First-principles data

At the r2SCAN+rVV10 level, thorium nitride iodide [#129] shows a lowest zone-centre optical mode frequency of 63 1/cm, a maximum zone-center phonon frequency with LO-TO splitting of 619 1/cm, a lowest IR-active phonon frequency of 63 1/cm and a static birefringence of 2.02. At the r2SCAN+rVV10 level, potassium hexafluoroantimonate [#206] shows a lowest zone-centre optical mode frequency of -34 1/cm and a maximum zone-center phonon frequency with LO-TO splitting of 691 1/cm. According to r2SCAN+rVV10, Ca2HgF6 [#164] has a lowest zone-centre optical mode frequency of 76 1/cm and a maximum zone-center phonon frequency with LO-TO splitting of 463 1/cm. At the r2SCAN+rVV10 level, OsSbP [#31] shows a lowest zone-centre optical mode frequency of 105 1/cm, a maximum zone-center phonon frequency with LO-TO splitting of 469 1/cm and a mean wavenumber of the polar vibrational modes of 168 1/cm. According to r2SCAN+rVV10, thallium(I) oxide [#166] has a lowest zone-centre optical mode frequency of 17 1/cm, a maximum zone-center phonon frequency with LO-TO splitting of 412 1/cm and a mean wavenumber of the polar vibrational modes of 156 1/cm. At the r2SCAN+rVV10 level, hieratite (potassium hexafluorosilicate) shows a lowest zone-centre optical mode frequency of 85 1/cm and a maximum zone-center phonon frequency with LO-TO splitting of 810 1/cm. At the r2SCAN+rVV10 level, calcium metavanadate [#12] shows a lowest zone-centre optical mode frequency of 101 1/cm, a maximum zone-center phonon frequency with LO-TO splitting of 1045 1/cm and a mean wavenumber of the polar vibrational modes of 244 1/cm. According to r2SCAN+rVV10, Zn2(NH2)F3 [P21/m] has a lowest zone-centre optical mode frequency of 51 1/cm, a maximum zone-center phonon frequency with LO-TO splitting of 3536 1/cm and a mean wavenumber of the polar vibrational modes of 115 1/cm. According to r2SCAN+D4, 3R β-copper(I) thiocyanate [#160] has a lowest zone-centre optical mode frequency of 120 1/cm and a maximum zone-center phonon frequency with LO-TO splitting of 2212 1/cm. At the r2SCAN+rVV10 level, BaCd2I6 [P2/c] shows a lowest zone-centre optical mode frequency of -3 1/cm, a maximum zone-center phonon frequency with LO-TO splitting of 178 1/cm and a minimum principal static dielectric constant εs,min of 6.79. At the r2SCAN+rVV10 level, NaAuSe [Cmme] shows a lowest zone-centre optical mode frequency of 46 1/cm and a maximum zone-center phonon frequency with LO-TO splitting of 258 1/cm. According to r2SCAN, SrIn3 [#221] has a lowest zone-centre optical mode frequency of 54 1/cm and an ω_max(Γ) without LO-TO splitting of 140 1/cm.